| compound | symmetry | functional | density of states at the Fermi level [per eV per atom] |
|---|---|---|---|
| ordered W0.5Mo0.5Te0.5SeS0.5 | No. 156 | r²SCAN+rVV10 | 0.062 |
| Ba2Mg17 | R-3m | r2SCAN | 0.51 |